DFT results

When a Zn atom (bonded to 4 O; 3.04 Å from the defect) at interstitial H (charge -1; as a hydroxyl; nearest metals Zn at 2.5 Å, In at 2.7 Å, In at 2.9 Å, Zn at 3.0 Å and In at 3.4 Å) in amorphous InGaZnO4 of low density (5.24 g/cm³) is calculated with HSE06 on r2SCAN geometries (remark: such values missed their lab check; a learned potential made the glass; the structure isn't a minimum in HSE06; it may ionize in a larger cell; metals trap two of the electrons, and in HSE06 such forms are almost never as stable as charge +1), the quadrupole coupling C_Q of ⁶⁷Zn is 33.1 MHz.
We ran HSE06 on r2SCAN geometries on a Zn atom (bonded to 4 O; 2.48 Å from the defect) at interstitial H (charge -1; as H on metal; nearest metals Zn at 1.7 Å, In at 2.0 Å, Zn at 2.5 Å, Ga at 3.1 Å and Zn at 3.1 Å) in amorphous In-Ga-Zn oxide (In:Ga:Zn = 1:1:2) (remark: such values missed their lab check; a learned potential made the glass; usually not the lowest form at this charge) and found that its quadrupole coupling C_Q of ⁶⁷Zn is 24.2 MHz.
We ran HSE06 on r2SCAN geometries on a Zn atom (bonded to 4 O; 3.82 Å from the defect) at an O vacancy (charge 0; the missing O was bonded to 3 In; nearest metals In at 1.8 Å, In at 1.9 Å, In at 2.3 Å, Zn at 3.1 Å and Zn at 3.2 Å) in a-InZnO (In:Zn = 1:5) (remark: such values missed their lab check; a learned potential made the glass) and found that its quadrupole coupling C_Q of ⁶⁷Zn is 24.4 MHz.
We ran HSE06 on r2SCAN geometries on a Zn atom (bonded to 4 O; 2.62 Å from the defect) at interstitial H (charge +1; as a hydroxyl; nearest metals Zn at 2.5 Å, Zn at 2.5 Å, Zn at 2.6 Å, Zn at 2.6 Å and Zn at 2.6 Å) in a-InZnO (In:Zn = 1:3) (remark: such values missed their lab check; a learned potential made the glass; includes a lasting rearrangement of the glass) and found that its quadrupole coupling C_Q of ⁶⁷Zn is 28.2 MHz.